Simulation summary

At the optB88-vdW level, SnHg2SiAs4 [I-42m] shows a calculated band gap of 0.0 eV.

According to hybrid DFT (HSE06), ZrHf2Sr2O8 [C2/m] has a calculated band gap of 5.7 eV.

At the r2SCAN0 level, CrIn2O6 [I-42m] shows a calculated band gap of 3.9 eV.

At the hybrid DFT (HSE06) level, Pb2ScBiO6 [R-3] (+1.5% uniaxial strain along [0001]) shows a calculated band gap of 2.8 eV.

At the hybrid DFT (HSE06) level, Ba2CaSn2O7 [I4/mmm] (at 10 GPa) shows a calculated band gap of 4.7 eV.

At the GW (G0W0@r2SCAN) level, LiSc2OsO6 [P21/c] shows a calculated band gap of 1.9 eV.

At the hybrid DFT (HSE06) level, GaIn2As3 [Immm] shows a calculated band gap of 0.0 eV.

At the DFT-PBEsol level, WZnN2 [P6_3/mmc] shows a calculated band gap of 0.2 eV.

At the HSE06+D3 level, C8H8O2Te2 [P-1] shows a calculated band gap of 1.2 eV.

At the HSE06+D3(BJ) level, Pd3TaTeSe7 [Pm] (-2.4% uniaxial strain along [001]) shows a calculated band gap of 0.0 eV.

At the hybrid DFT (HSE06) level, GaRh2YSi [P4/nmm] shows a calculated band gap of 0.0 eV.

According to hybrid DFT (HSE06), SbAlO3 [Cm] has a calculated band gap of 3.7 eV.

According to DFT-PBEsol, SnMnTl2Te4 [I-42m] (remark: doubtful: the gap is so narrow that the bands may be crossed or inverted) has a calculated band gap of 0.1 eV.

At the HISS level, Ni3Pt4W2 [C2/m] (-1.2% uniaxial strain along [100]) shows a calculated band gap of 0.0 eV.

At the HISS level, Na2MnS2 [Ibam] (on the lattice of Na2CoS2) (remark: doubtful: it relaxed to a cell whose proportions differ from the given one's by over 8%) shows a calculated band gap of 3.3 eV.

At the hybrid DFT (HSE06) level, ZnPb2CdO4 [Imm2] (at 7.5 GPa) shows a calculated band gap of 2.0 eV.